Crystal & Case & Theory & Remark & QCC C_Q for Zn-67 [MHz] \\
\hline
amorphous InGaZnO4 & Zn atom (bonded to 4 O; 3.71 Å from the defect) at an O vacancy holding one H (charge +1; as H on metal; the missing O was bonded to 2 In and 2 Zn; nearest metals In at 2.0 Å, Zn at 2.2 Å, Zn at 2.2 Å, In at 2.6 Å and Zn at 3.2 Å) & LAK on r2SCAN geometries & such values missed their lab check; a learned potential made the glass & 35.7 \\